DFT results

According to DFT (PBEsol), ordered Ge0.375Sn0.375Si0.25 (space group Cm) ((001) plane strained biaxially by +0.5%) has an atomic volume of 26.2 Å³/atom.

At the r2SCAN meta-GGA level, Ca4Se3 (space group R-3m) shows an electronic DOS in a window of about ±0.2 eV centered on the Fermi energy of 0.138 states/eV per atom.

According to r2SCAN meta-GGA, Zr7HfC4O (space group R3m) has a calculated density of 7.193 g/cm3, an average nearest-neighbor distance of 2.287 angstrom, a length of lattice vector a of 6.624 angstrom, a lattice constant c of 16.06 angstrom and an avg. NN distance at the O site (6 neighbors) of 2.355 angstrom.

At the DFT-LDA level, Ga2AuRh4Fe (space group P4/mmm) (remark: without LO-TO splitting) shows a top zone-centre optical mode of 260 1/cm.